Task: estimate the r2SCAN+rVV10 result for Sr2RhPdBi4 (Amm2).
Answer: average Bader charge of Sr 1.43 e, average Bader charge of Rh -0.79 e, average Bader charge of Pd -0.73 e and average Bader charge of Bi -0.33 e

Q: What does r2SCAN+rVV10 give for Sr3TeSe2 (P-3m1)?
A: The average Bader charge of Sr is 1.50 e, the average Bader charge of Te is -1.46 e and the average Bader charge of Se is -1.51 e.

Q: What does r2SCAN give for HfK2Cl2F4 (C2/m)?
A: The average Bader charge of K is 0.90 e, the average Bader charge of Hf is 2.79 e, the average Bader charge of Cl is -0.74 e and the average Bader charge of F is -0.78 e.

Task: estimate the r2SCAN+rVV10 result for C16H7CuN9 (P-1).
Answer: average Bader charge of Cu 1.22 e, average Bader charge of C 0.59 e, average Bader charge of N -1.33 e and average Bader charge of H 0.18 e

Task: estimate the r2SCAN+rVV10 result for FrEuSb (P4/nmm).
Answer: average Bader charge of Fr 0.66 e, average Bader charge of Eu 1.22 e and average Bader charge of Sb -1.89 e

Q: What does r2SCAN give for NbTa2TiC4 (P2/m)?
A: The average Bader charge of Ti is 1.77 e, the average Bader charge of Ta is 2.03 e, the average Bader charge of Nb is 1.86 e and the average Bader charge of C is -1.92 e.

Q: What does r2SCAN give for ThSe2O6 (P21/c)?
A: The average Bader charge of Th is 2.91 e, the average Bader charge of Se is 2.13 e and the average Bader charge of O is -1.19 e.

Task: estimate the r2SCAN+rVV10 result for 1T-CoSe2.
Answer: average Bader charge of Co 0.52 e and average Bader charge of Se -0.26 e

Q: What does r2SCAN give for LaRhSi (Pnma)?
A: The average Bader charge of La is 1.32 e, the average Bader charge of Rh is -1.08 e and the average Bader charge of Si is -0.24 e.

Q: What does r2SCAN give for LaAs2 (Cc)?
A: The average Bader charge of La is 1.66 e and the average Bader charge of As is -0.83 e.

Q: What does r2SCAN give for V3Si2 (P4/mbm)?
A: The average Bader charge of V is 0.77 e and the average Bader charge of Si is -1.16 e.

Task: estimate the r2SCAN result for PaScMg2N4 (P2/m).
Answer: average Bader charge of Mg 1.71 e, average Bader charge of Sc 1.91 e, average Bader charge of Pa 2.45 e and average Bader charge of N -1.94 e